Simulation summary

We ran r2SCAN + Landauer transport on interstitial O at the θ-CuAl2 (101)[010] symmetric tilt grain boundary (segregant areal density 4.34 nm^-2) (remark: this method missed its lab check on pure metals' clean boundaries; a lower structure of the clean boundary exists) and found that its specific resistance added to the clean boundary's is 0.333 fΩ m², its specific resistance is 1.00 fΩ m², its mean electron reflection probability is 49.5 % and its Landauer conductance per area is 0.4935 ×10¹⁵ S/m².